Formula & Case & Theory & Remark & EB(Ir 4f7/2) (EF = 0, calibrated to one experimental line) [eV] & ΔBE(Ir 4f7/2) vs. the substrate peak [eV] \\
\hline
bare Ir(111) slab & surface Ir atom (bonded to 9 Ir, and to C and 2 Co of the adsorbate; level with the adsorbate-free surface's top heavy atom) beside reacted dicobalt hexacarbonyl tert-butylacetylene (split into C10H9Co2O4 (on Ir), 2 × CO (on Ir) and H (on Ir)), surface coverage 0.63 nm⁻² & RPBE ΔSCF on r2SCAN+rVV10 geometries & its lab check passed, but had no case like this; other products may be lower & 60.84 & 0.03 \\